Simulation summary

r²SCAN predicts that K5BN2Cl2 (space group Immm) has a ΔEf of -1.2 eV/atom.
r²SCAN+rVV10 predicts that RbBaSb (space group P63/mmc) (temperature: 300) has a lattice thermal conductivity along the most conductive direction at room temperature (BTE, r2SCAN) of 1.33 W/(m·K), a smallest principal value of the lattice thermal conductivity tensor at room temperature from the Boltzmann transport equation with r²SCAN of 1.15 W/(m·K), a r2SCAN Boltzmann-transport lattice thermal conductivity anisotropy (highest/lowest direction) at room temperature of 1.16, a direction-averaged phonon thermal conductivity of the isotopically pure crystal at room temperature from the Boltzmann transport equation with r2SCAN of 1.21 W/(m·K), a r2SCAN BTE mode-averaged phonon linewidth normalized by frequency at room temperature of 2.7 % and a wave-like tunneling fraction of the lattice thermal conductivity at room temperature from the Boltzmann transport equation with r2SCAN of 7 %.
r²SCAN+rVV10 gives CsLaGeTe4 (space group P21) a conduction-band effective mass of 0.68 m₀.
Boltzmann equation in PET-MAD, on a structure that the potential relaxed and DFT didn't predicts that Bi2ScSe4Br (space group C2/m) (temperature: 300) has a mean lattice thermal conductivity κL at room temperature (BTE, machine learning potential) of 0.98 W/(m·K), a lattice contribution to the thermal conductivity at room temperature, maximum over all directions (Boltzmann transport, machine-learnt potential) of 1.75 W/(m·K), a lattice thermal conductivity along the least conductive direction at room temperature (BTE, machine-learned potential) of 0.37 W/(m·K), a max-to-min anisotropy ratio of the phonon thermal conductivity at room temperature from BTE calculations with a machine-learned force field of 4.79, a mean lattice contribution to the thermal conductivity at room temperature with all elements monoisotopic (Boltzmann equation, machine-learnt potential) of 0.99 W/(m·K) and a MLIP-BTE average phonon linewidth normalized by frequency at room temperature of 3.1 %.
r²SCAN gives BaMg4SiSb2 (space group R-3m) a net magnetic moment μ of 0.0 μ_B/atom.
r²SCAN predicts that ReAuP4 (space group C2/m) has a cell volume per atom of 17 Å^3/atom.
PBEsol, for the best-conducting or the mean polarisation predicts that CaMg3In4 (space group P4/mmm) (wavelength: 633, thickness: 10) has a lowest plasmon energy for the most conductive or the average polarisation of 11.14 eV.
HSE gives TlSn2Se2Cl (space group Pmn21) a calculated lowest direct bandgap of 1.13 eV.
r²SCAN, from the optical spectrum predicts that ordered InTe0.5Se0.5 (space group R-3m) has a plasma frequency of the Drude term of 6.23 eV.
GGA-PBEsol predicts that LiSn (space group P4/mmm) has an electron-phonon-coupling-weighted log-average phonon energy of 11.6 meV, an intrinsic London penetration depth of 28 nm, a clean-limit coherence length of 817 nm, a relative width of the superconducting gap distribution on the Fermi surface of 29 % and a λ⟨ω²⟩ of 151 meV².
r²SCAN+rVV10 predicts that MgIn2Se4 (magnesium indium selenide) (space group P21/m) has a static dielectric constant ε0 of 10.
r²SCAN+rVV10 predicts that Be2P2S6 (space group C2/m) has an electron effective mass for density of states calculations of 1.23 m₀, a lightest principal electron mass of 0.33 m₀, a m*e along the heaviest axis of 3.89 m₀, a splitting between the lowest and next conduction bands at the conduction band minimum of 0.65 eV, a hole density-of-states effective mass of 1.53 m₀ and a smallest principal effective mass of holes of 0.41 m₀.